Computed values

At the PET-OMat-S+D3(BJ) (machine-learned potential) level, In$_{3}$Ga$_{2}$Al$_{2}$As$_{7}$ (indium gallium aluminum arsenide) (R3m) shows a bulk modulus K of 62 GPa.
According to GGA-PBEsol, NbIr$_{5}$ intermetallic (Cmmm) has a bulk modulus K of 353 GPa.